DFT results

When NbTaMo2As6 (Cm) (at a pressure of 12 GPa) is calculated with r2SCAN meta-GGA, the calculated E_gap is 0.00 eV.
When Ir2Pd3RuSi3 (Amm2) is calculated with HSE06 hybrid DFT, the calculated E_gap is 0.00 eV.
When Sc2TaNbN4O2 (Pm) is calculated with HSE06 hybrid DFT, the calculated E_gap is 3.34 eV.
When Mn2NiAl3 (P4/mmm) is calculated with WC, the calculated E_gap is 0.00 eV.
In the lab, unstrained Zr5Ge3 (P63/mcm) shows a band gap of 0 eV (metallic, no gap). When Zr5Ge3 (P63/mcm) ((0001)-plane biaxial strain: -1%) is calculated with GGA-PBEsol, the calculated E_gap is 0.00 eV.
When Hg2WMoN4 (P-6m2) is calculated with HSE06 hybrid DFT, the calculated E_gap is 0.00 eV.
When TaNbVN3 (P3m1) is calculated with SCAN, the calculated E_gap is 0.00 eV.
We ran TM on Ga2ZnCo9 (P4/mmm) ((001)-plane biaxial strain: -4.5%) and found that its calculated E_gap is 0.00 eV.
When CuBaSO (Pmmm) (+0.75% [001] uniaxial strain) is calculated with r2SCAN+D3(BJ)-ATM, the calculated E_gap is 0.00 eV.
We ran revPBE0 on AlGa2PAs2 (P3m1) (at a pressure of 3 GPa) and found that its calculated E_gap is 2.64 eV.
When Mg2AsN3 (Cmce) (fixed Mg2PN3 cell) is calculated with DSH, the calculated E_gap is 4.60 eV.
We ran r2SCAN meta-GGA on Cu3Mo4 (Fmmm) (+3.6% [001] uniaxial strain) and found that its calculated E_gap is 0.00 eV.
We ran HSEsol on C10H8Br2F2N2Pd (P-1) (at a pressure of 1 GPa) and found that its calculated E_gap is 3.56 eV.
We ran HSE06 hybrid DFT on Sc5AlGaN7 (R3m) (-1% biaxial strain in the (0001) plane) and found that its calculated E_gap is 1.20 eV.
We ran r2SCAN meta-GGA on Pd9NiAg2 (P4/mmm) and found that its calculated E_gap is 0.00 eV.
We ran HSE06 hybrid DFT on YScIn2N4 (I-4m2) and found that its calculated E_gap is 2.20 eV.